crystal	symmetry	system	theory	result
AuSbTe	C2/m	-	HSEsol+SOC	density of states within about 0.4 eV of the Fermi level 0.217 states/eV per atom
SrCuGa<sub>2</sub>Al	I-4m2	Cd substituting for Ga (Cd<sub>Ga</sub>), substitution level 1/10	vdW-DF3-opt2	density of states within about 0.4 eV of the Fermi level 0.378 states/eV per atom
CuBO<sub>2</sub>	I-42d	(110) surface plane, 6.1 Å thin film	SevenNet-0+D3(BJ) (machine-learned potential)	surface energy 0.73 J/m²
Co<sub>3</sub>NiCu<sub>3</sub>	Imm2	(010) surface plane, 8.7 Å thin film	r2SCAN	surface energy 2.15 J/m²